DFT results

PBEsol+D3 run on LAO (LaAlO₃) (Imma) (remark: doubtful: it includes the strain energy of another functional's geometry) finished: enthalpy of formation = -3.65 eV/atom; vs lab value: La2Al2O6 (R-3c): formation enthalpy = -3588 kJ/mol (298 K)
DFT-LDA run on Ba₂CuTeSe₆ (I4/m) (remark: doubtful: it includes the strain energy of another functional's geometry) finished: enthalpy of formation = -0.82 eV/atom
r2SCAN meta-GGA run on HfWTi₂O₈ (Pmm2) (remark: doubtful: it includes the strain energy of another functional's geometry) finished: enthalpy of formation = -2.92 eV/atom
DFT (PBEsol) run on SnGeTe₂ (C2/m), C2/m ordering finished: enthalpy of formation = -0.17 eV/atom
DFT (PBE) run on Na2CuBiF6 (P4/mmm) finished: enthalpy of formation = -2.13 eV/atom
SevenNet-l3i5 (machine-learned potential) run on cubic PZO (Pm3̄m) finished: enthalpy of formation = -2.38 eV/atom
PET-OMAD-S+D3(BJ) (machine-learned potential) run on wurtzite silicon carbide, starting from the wurtzite structure finished: enthalpy of formation = -0.31 eV/atom; vs lab value: SiC (phase not stated): formation enthalpy = -67 kJ/mol (298 K)
SevenNet-l3i5 (machine-learned potential) run on tin(II) telluride (SnTe), ultrathin sheet finished: enthalpy of formation = -0.22 eV/atom
r2SCAN meta-GGA run on GaAl2 (Cmcm) finished: enthalpy of formation = 0.06 eV/atom
WC run on TiSn3S4Se4 (C2/m) (remark: doubtful: it includes the strain energy of another functional's geometry) finished: enthalpy of formation = -0.54 eV/atom
DFT (PBEsol) run on GeZr₂O₆ (C2) finished: enthalpy of formation = -2.73 eV/atom
rev-vdW-DF2 run on PbZnSSe (P6̄m2) finished: enthalpy of formation = -0.40 eV/atom